Computed values

| Crystal | Symmetry | Case | Functional | Result |
|---|---|---|---|---|
| Nb₈O₉N₇ | P1, No. 1 | (2̄11)-oriented surface | the study of adsorption in BEEF-vdW (on RPBE's structures) | σ(E_ads) of CO from the BEEF-vdW ensemble 0.21 eV |
| Ir₃Sb₃Te₈ | Cmcm, No. 63 | (010)-oriented surface | the study of adsorption in BEEF-vdW (on RPBE's structures) | σ(E_ads) of CO from the BEEF-vdW ensemble 0.03 eV; σ(E_ads) of COOH from the BEEF-vdW ensemble 0.20 eV; BEEF-vdW error estimate for the adsorption energy of CO relative to that of COOH 0.18 eV |
| titanium(IV) phosphide | R3̄m, No. 166 | (0001)-oriented surface, slab: large | the study of adsorption in BEEF-vdW (on RPBE's structures) | σ(E_ads) of CO from the BEEF-vdW ensemble 0.16 eV |
| Ti8P9 | P-3m1 | (0001) surface, slab: large | the study of adsorption in BEEF-vdW (on RPBE's structures) | σ(E_ads) of CO from the BEEF-vdW ensemble 0.17 eV |
| Ti₆ON₅ | C2/m, No. 12 | (131)-oriented surface | the study of adsorption in BEEF-vdW (on RPBE's structures) | σ(E_ads) of CO from the BEEF-vdW ensemble 0.17 eV |
| Mo2AlB2 | I-4m2 | (001) surface, slab: large | the study of adsorption in BEEF-vdW (on RPBE's structures) | σ(E_ads) of CO from the BEEF-vdW ensemble 0.32 eV |
| ZrTa₃C₃As₂ | P2/m, No. 10 | (001)-oriented surface, slab: large | the study of adsorption in BEEF-vdW (on RPBE's structures) | σ(E_ads) of CO from the BEEF-vdW ensemble 0.05 eV |
| Hf₁₂Re₅Os₄Ag₅ | P4/m, No. 83 | (100)-oriented surface | the study of adsorption in BEEF-vdW (on RPBE's structures) | σ(E_ads) of CO from the BEEF-vdW ensemble 0.21 eV |